Calculated properties

hybrid DFT (HSE06) gives Ag1 Se2 Y1 (space group P212121) a calculated widest gap near the Fermi level of 2.098 eV and a calculated gap between filled and empty levels of 2.098 eV.

hybrid DFT (HSE06) gives the Sr_Sc defect in C3 Sc4 (space group I-43d) (1 out of 16) a calculated widest gap near the Fermi level of 1.084 eV and a calculated gap between filled and empty levels of 0.000 eV.

B3LYP predicts that the neutral V_Br defect in As1 Br6 Cs2 Na1 (space group Fm-3m) (supercell size: 30 atoms) (remark: doubtful) has a calculated widest gap near the Fermi level of 1.944 eV.

DFT (PBEsol) gives Cd3 Mg5 S8 (space group P-4) a calculated widest gap near the Fermi level of 2.362 eV and a calculated gap between filled and empty levels of 2.362 eV.